DFT results

At the r²SCAN level, the lithium silver molybdenum oxide LiAgMoO$_4$ (#82) shows a conduction-band effective mass of 0.94 m0.